Relaxed structures from a DFT study of Hf on Zr's site next to Mg on Zr's site in ZrO2 (P21/c)

They can include metastable forms, forms that only their symmetry keeps from distorting, and reference structures, such as a clean host or a free molecule. Many lattices were held, and may come from another functional. Learned potentials proposed many of the starting structures, and made any amorphous part.

A supercell with the defect (1 Hf, 1 Mg, 96 O and 46 Zr atoms, charge -2), relaxed in r2SCAN:
144
Lattice="-4.2917 -10.4497 -5.2508 4.2917 -10.4497 5.2508 -11.1685 5.2249 5.2802" pbc="T T T"
Zr -3.39 -10.226 -3.732
O -4.958 -9.106 -2.736
O -4.485 -11.791 -2.502
O -4.478 -6.567 -2.501
O -2.616 -14.787 -1.817
O -7.77 -9.551 -1.811
O -2.624 -9.561 -1.818
O -2.616 -4.331 -1.826
Zr -6.061 -10.679 -1.503
Zr -6.048 -5.441 -1.518
Zr -3.825 -13.284 -1.096
Zr -3.819 -8.061 -1.096
Zr -8.974 -8.05 -1.089
O -2.103 -17.397 -0.791
O -7.263 -12.162 -0.793
O -2.105 -12.17 -0.799
O -12.413 -6.957 -0.762
O -7.249 -6.935 -0.785
O -2.103 -6.947 -0.801
O -0.244 -19.641 -0.116
O -5.388 -14.412 -0.115
O -0.237 -14.399 -0.126
O -10.545 -9.174 -0.1
O -5.394 -9.18 -0.106
O -0.245 -9.177 -0.123
O -5.375 -3.952 -0.123
O -0.234 -3.951 -0.128
O -10.533 -3.946 -0.097
O -4.921 -11.727 0.128
O -10.073 -6.499 0.144
O -4.911 -6.496 0.124
O -3.048 -13.961 0.802
O -8.205 -8.725 0.817
O -3.055 -8.738 0.807
O -13.373 -3.493 0.843
O -8.191 -3.518 0.81
O -3.036 -3.505 0.795
Zr -1.325 -18.067 1.103
Zr -6.564 -12.885 1.107
Zr -1.338 -12.843 1.107
Zr -11.644 -7.618 1.126
Zr -6.492 -7.607 1.123
Zr -1.336 -7.623 1.107
Zr -11.646 -2.398 1.121
Zr -6.48 -2.396 1.125
Zr -1.327 -2.382 1.095
Zr -4.252 -15.461 1.535
Zr 0.917 -15.446 1.508
Zr -9.406 -10.229 1.539
Zr -4.268 -10.24 1.539
Zr 0.908 -10.228 1.53
Zr -9.402 -5.006 1.54
Zr -4.241 -5.001 1.523
Zr 0.926 -5.016 1.526
Zr -4.254 0.219 1.539
O -2.521 -16.564 1.832
O -7.682 -11.322 1.843
O -2.543 -11.349 1.833
O -2.527 -6.123 1.826
O -2.532 -0.894 1.837
O -12.844 -6.118 1.855
O -7.69 -6.123 1.851
O -7.69 -0.909 1.85
O -5.805 -14.334 2.52
O -0.656 -14.33 2.501
O -10.975 -9.113 2.528
O -5.826 -9.095 2.524
O -0.672 -9.11 2.508
O -10.987 -3.891 2.525
O -5.807 -3.897 2.495
O -0.657 -3.883 2.505
O -5.82 1.345 2.525
O -5.338 -6.557 2.745
O -5.296 -17.013 2.769
O -10.48 -11.796 2.765
O -5.353 -11.787 2.773
O -0.206 -11.789 2.753
O -10.508 -6.569 2.772
O -0.192 -6.575 2.753
O -10.505 -1.352 2.77
O -5.354 -1.346 2.765
O -3.462 -14.766 3.43
O -3.491 -9.555 3.435
O 1.671 -9.567 3.436
O -8.632 -9.544 3.445
O -8.651 -4.329 3.44
O -3.468 -4.334 3.415
O -8.631 0.9 3.437
O -8.618 -14.771 3.489
Zr -6.96 -15.895 3.716
Zr -12.064 -10.685 3.749
Zr -1.78 -10.664 3.742
Zr -1.765 -5.452 3.738
Zr -6.92 -10.671 3.752
Zr -12.072 -5.444 3.758
Zr -6.9 -5.427 3.779
Zr -12.067 -0.218 3.753
Zr -6.922 -0.232 3.758
Zr -9.824 -13.327 4.135
Zr 0.495 -13.266 4.148
Zr -4.684 -13.285 4.16
Zr -9.824 -8.054 4.181
Zr 0.478 -8.073 4.157
Zr -4.698 -8.025 4.178
Zr -4.689 -2.875 4.206
Zr -9.823 -2.832 4.177
Zr -9.841 2.398 4.155
O -8.115 -12.16 4.476
O -2.965 -12.164 4.472
O 2.201 -12.15 4.451
O -2.952 -6.954 4.453
O -8.145 -6.91 4.486
O -8.142 -1.694 4.485
O -1.083 -9.199 5.136
O -6.347 -3.877 5.067
O -6.255 -9.181 5.151
O -10.936 -11.713 5.398
O -5.773 -11.722 5.395
O -0.621 -11.729 5.387
O -10.942 -6.491 5.405
O -5.792 -6.49 5.365
O -0.619 -6.497 5.381
O -10.941 -1.267 5.402
O -5.78 -1.255 5.394
O -10.928 3.966 5.395
O -9.058 -8.726 6.075
O -3.91 -8.745 6.058
O 1.242 -8.729 6.068
O -9.083 -3.501 6.083
O -3.941 -3.499 6.055
O -9.067 1.712 6.083
Zr -7.31 -7.571 6.377
Zr -2.214 -7.589 6.387
Zr -7.303 -2.458 6.39
Zr -5.108 -10.228 6.789
Mg -5.046 -5.068 6.868
O -8.547 -11.343 7.104
O -8.562 -6.117 7.114
O -3.354 -6.148 7.118
O -8.54 -0.914 7.114
O -6.682 -9.129 7.769
O -6.728 -3.896 7.81
O -6.244 -6.603 8.039
Hf -7.737 -5.428 8.968
